Computed values

[PBEsol] MnBr2, 2D sheet, in-plane εxx = εyy = +1%: electron affinity χ = 4.45 eV
[PBE] Ta3VS10 in P4mm, at 1 GPa (remark: doubtful): highest spin magnetic moment among all atomic sites = 0.743 μ_B
[r2SCAN] MoPAs in Cmc21, +2.4% uniaxial strain along [100]: longest P bond length in the first coordination shell = 2.503 angstrom, mean ε_trans = -0.563 %
[PET-OMat-S (machine-learned potential)] Zr2Hf3N5 in R-3m, -3% [010] uniaxial strain: E(ε) − E(0) = 10.73 meV atom⁻¹, uniaxial stress (tension positive) = -10.05 GPa